DFT results

| Compound | Symmetry | Method | Remark | Result | experiment |
|---|---|---|---|---|---|
| Mg₂Rh₃O₈ | C2/m | r2SCAN meta-GGA | may be too low, without LO-TO splitting | ω_max 666 1/cm | - |
| ordered Mg₀.₂₅Cd₀.₇₅O | Cmmm | r2SCAN meta-GGA | - | ω_max 533 1/cm; maximum ωLO(Γ) 533 1/cm; DOS-weighted average phonon frequency ωav 255 1/cm; Debye temperature from the mean phonon frequency 490 K; largest phonon DOS gap 0 1/cm; vibrational energy at 0 K 47.5 meV atom⁻¹ | - |
| ZnNi₂O₃(O₂) | C2/m | r2SCAN+U | has imaginary modes; may be too low, without LO-TO splitting | ω_max 1171 1/cm | - |
| SmMnO3 | Pnma | r2SCAN+U | - | ω_max 658 1/cm; maximum ωLO(Γ) 658 1/cm; DOS-weighted average phonon frequency ωav 329 1/cm; Debye temperature from the mean phonon frequency 631 K; largest phonon DOS gap 0 1/cm; vibrational energy at 0 K 61.2 meV atom⁻¹ | - |
| ordered GeSe₀.₈₇₅S₀.₁₂₅ | P1̄ | r2SCAN+rVV10 | - | ω_max 291 1/cm; maximum ωLO(Γ) 291 1/cm; DOS-weighted average phonon frequency ωav 140 1/cm; Debye temperature from the mean phonon frequency 269 K; largest phonon DOS gap 37 1/cm; vibrational energy at 0 K 26.1 meV atom⁻¹ | - |
| CuP₃O₉ | Cc | r2SCAN meta-GGA | has imaginary modes; may be too low, without LO-TO splitting | ω_max 1288 1/cm | - |
| MgIr₂O₆ | P4₂/mnm | r2SCAN meta-GGA | may be too low, without LO-TO splitting | ω_max 747 1/cm | - |
| wurtzite MgTe | - | r2SCAN+rVV10 | - | ω_max 291 1/cm; maximum ωLO(Γ) 291 1/cm; DOS-weighted average phonon frequency ωav 160 1/cm; Debye temperature from the mean phonon frequency 306 K; largest phonon DOS gap 111 1/cm; vibrational energy at 0 K 29.7 meV atom⁻¹ | MgTe (phase not stated): zone-centre LO phonon = 292 cm⁻¹ (300 K, Raman spectroscopy) |
| C₅H₉N₂NaO₆ | P1̄ | r2SCAN+rVV10 | - | ω_max 3644 1/cm; maximum ωLO(Γ) 3644 1/cm; DOS-weighted average phonon frequency ωav 1033 1/cm; Debye temperature from the mean phonon frequency 1982 K; largest phonon DOS gap 1440 1/cm; vibrational energy at 0 K 192.2 meV atom⁻¹ | - |
| CuSeO₄ | C2/c | r2SCAN meta-GGA | - | ω_max 899 1/cm; maximum ωLO(Γ) 896 1/cm; DOS-weighted average phonon frequency ωav 397 1/cm; Debye temperature from the mean phonon frequency 761 K; largest phonon DOS gap 249 1/cm; vibrational energy at 0 K 73.8 meV atom⁻¹ | - |
| Mn₃(BO₃)₂ | Pnnm | r2SCAN+U | - | ω_max 1376 1/cm; maximum ωLO(Γ) 1375 1/cm; DOS-weighted average phonon frequency ωav 472 1/cm; Debye temperature from the mean phonon frequency 905 K; largest phonon DOS gap 237 1/cm; vibrational energy at 0 K 87.8 meV atom⁻¹ | - |
| NaScS2 | R-3m | r2SCAN meta-GGA | - | ω_max 386 1/cm; maximum ωLO(Γ) 386 1/cm; DOS-weighted average phonon frequency ωav 210 1/cm; Debye temperature from the mean phonon frequency 403 K; largest phonon DOS gap 0 1/cm; vibrational energy at 0 K 39.0 meV atom⁻¹ | - |
| Ca₂GaSbO₆ | P2₁/c | r2SCAN meta-GGA | - | ω_max 757 1/cm; DOS-weighted average phonon frequency ωav 350 1/cm; Debye temperature from the mean phonon frequency 672 K; largest phonon DOS gap 49 1/cm; vibrational energy at 0 K 65.2 meV atom⁻¹; isochoric specific heat capacity (298 K) 0.526 J g⁻¹ K⁻¹ | - |
| NiIr2 | Immm | r2SCAN meta-GGA | - | ω_max 243 1/cm; DOS-weighted average phonon frequency ωav 164 1/cm; Debye temperature from the mean phonon frequency 314 K; largest phonon DOS gap 0 1/cm; vibrational energy at 0 K 30.5 meV atom⁻¹; isochoric specific heat capacity (298 K) 0.160 J g⁻¹ K⁻¹ | - |
| Mn₃In₂F₈ | C2/m | r2SCAN+U+rVV10 | - | ω_max 433 1/cm; maximum ωLO(Γ) 426 1/cm; DOS-weighted average phonon frequency ωav 207 1/cm; Debye temperature from the mean phonon frequency 397 K; largest phonon DOS gap 0 1/cm; vibrational energy at 0 K 38.5 meV atom⁻¹ | - |
| monoclinic Cu₂SiS₃ | Cc | r2SCAN meta-GGA | - | ω_max 578 1/cm; maximum ωLO(Γ) 578 1/cm; DOS-weighted average phonon frequency ωav 241 1/cm; Debye temperature from the mean phonon frequency 463 K; largest phonon DOS gap 59 1/cm; vibrational energy at 0 K 44.9 meV atom⁻¹ | - |